DFT results

PBEsol predicts that TiCoSi in P-62m has a lattice constant a of 5.956 Å, a lattice constant c of 3.683 Å, a density of 5.939 g/cm³ and a mean distance to the nearest neighbour of 2.390 Å.
PBEsol gives CoRu in R$\bar{3}$m, #166 a mean Fermi velocity of 4.015 10⁵ m/s.
MS2 gives NbO$_{4}$V in Cmmm, #65 a magnetic moment of 0.32 μB per atom.
GFN1-xTB (tight binding) predicts that GeSi$_{2}$ in P3m1, #156 (under biaxial strain of -2.4% in the (11$\bar{2}$0) plane) has a lowest optical phonon at the zone centre (negative if imaginary) of 58.54 cm⁻¹.
PBE gives Ag2ClBr in Amm2 (remark: doubtful: it relaxed to a cell whose proportions differ from the given one's by over 8%) a volume of 23.9 Å³ per atom.
LDA predicts that Hf$_{3}$O$_{8}$Zr in P$\bar{4}$m2, #115 (under biaxial strain of -0.8% in the (110) plane) has a strain normal to the (110) plane of 0.337 %.
LDA predicts that a free-standing 2D crystal of GeSe (in-plane strain: -1%, biaxial) has a lowest optical phonon at the zone centre (negative if imaginary) of 76.27 cm⁻¹.
rSCAN gives GaIrLi$_{2}$ in F$\bar{4}$3m, #216 a density of states within about 0.2 eV of the Fermi level of 0.276 states/eV per atom and a mean Fermi velocity of 8.691 10⁵ m/s.
MACE-MPA-0 (machine-learned potential) predicts that CoLa$_{2}$O$_{6}$Sn in Fm$\bar{3}$m, #225 has a lowest optical phonon at the zone centre (negative if imaginary) of -261.6 cm⁻¹.
r²SCAN predicts that gamma-CuBr in F-43m (+2% biaxial strain in the (111) plane, other dimensions held) has a hole mass (harmonic mean over directions) of 0.664 m_e, an energy relative to the unstrained cell of 5.578 meV/atom and a mean in-plane stress, positive in tension of 2.045 GPa. In the lab, unstrained CuBr (F-43m) shows a hole mass of 1.4 m_e (weighted average).
PET-OMAD-S (machine-learned potential) predicts that CaO$_{6}$SrTa$_{2}$ in Imm2, #44 (under biaxial strain of -1.2% in the (001) plane) has an energy relative to the unstrained cell of 2.723 meV/atom and a mean in-plane stress, positive in tension of -3.024 GPa.
PBE gives NaFe4As12 in Im-3 a lattice constant a of 8.358 Å.
PBE predicts that BaCaTi2O6 in P4mm (+1% uniaxial strain along [110]) has a mean transverse strain of -1.086 %.
PBE gives Co$_{2}$NiSi$_{3}$V$_{3}$ in P3m1, #156 a density of states within about 0.2 eV of the Fermi level of 0.523 states/eV per atom, a spin polarisation near the Fermi level of 20.77 % and a largest spin moment on one atom of 0.339 μB.
HSE06@PBE gives BiNaO$_{3}$ in R3c, #161 (starting from the monoclinic Cc structure) a computed band gap of 1.41 eV. When BiNaO3 (R-3) is measured, the band gap is 2.62 eV.
r²SCAN predicts that ZrTi3Si4 in P21/m (+0.75% uniaxial strain along [010]) (remark: doubtful: the average over energy may be far from the value at the Fermi level itself, and can even change the other way) has a density of states within about 0.4 eV of the Fermi level of 0.360 states/eV per atom.